DD-RSH-CAM predicts that a substitutional tantalum impurity at the silicon site (Ta_Si) in ZrSiO4 (No. 141) (remark: a further charge may be stable; this method missed its lab check) has a most positive stable charge of 1 e.

DD-RSH-CAM predicts that an arsenic interstitial (As_i) in GaAlSb2 (No. 115) (ordered phase of the alloy) (remark: a lower state may be missing; a further charge may be stable; this method missed its lab check) has a most positive stable charge of 1 e and a lowest stable charge state q of -1 e.

DD-RSH-CAM predicts that a substitutional tantalum impurity at the indium site (Ta_In) in InAl3As4 (No. 215) (ordered phase of the alloy) has a most positive stable charge of 2 e.

DD-RSH-CAM predicts that a fluorine interstitial (F_i) in MgZn3Se4 (No. 215) (ordered phase of the alloy) (remark: a lower state may be missing; this method missed its lab check) has a most positive stable charge of 1 e and a lowest stable charge state q of -1 e.

DD-RSH-CAM gives a substitutional calcium impurity at the titanium site (Ca_Ti) in tetragonal PbTiO3 (No. 99) (remark: a further charge may be stable) a most positive stable charge of 0.00 e and a lowest stable charge state q of -2 e.

r2SCAN with HSE06 band edges gives a substitutional palladium impurity at the boron site (Pd_B) in c-BP (remark: a charge may not be stable) a most positive stable charge of 2 e.

DD-RSH-CAM gives I on Se's site in zinc-blende ZnSe (F-43m) (remark: a further charge may be stable; this method missed its lab check) a most positive stable charge of 1 e and a lowest stable charge state q of 0.00 e.

HSE06 hybrid DFT gives B on Te's site in Bi3SbTe6 (R-3m) (an ordered alloy, on the 3a site with 6 Bi neighbours at a mean 3.26 Å) (remark: a further charge may be stable; this method missed its lab check) a most positive stable charge of 5 e and a lowest stable charge state q of -3 e.

HSE06 hybrid DFT gives Br on O's site in cubic Sc2O3 (Ia-3) (remark: a further charge may be stable; the carriers may be the host's own; a charge may not be stable; this method missed its lab check) a most positive stable charge of 5 e.

HSE06 hybrid DFT gives a substitutional scandium impurity at the zinc site (Sc_Zn) in Zn2SnO4 (No. 91) (at the 4a Wyckoff position with 6 O nearest neighbours, average distance 2.13 Å) (remark: a further charge may be stable; this method missed its lab check) a most positive stable charge of 1 e and a lowest stable charge state q of 0.00 e.

DD-RSH-CAM predicts that a substitutional barium impurity at the gallium site (Ba_Ga) in luzonite Ga3AlAs4 (ordered phase of the alloy) (remark: this method missed its lab check) has a most positive stable charge of 1 e and a lowest stable charge state q of -1 e.

r2SCAN with HSE06 band edges predicts that a substitutional tellurium impurity at the sulfur site (Te_S) in zinc-blende ZnS (No. 216) has a most positive stable charge of 1 e and a lowest stable charge state q of 0.00 e.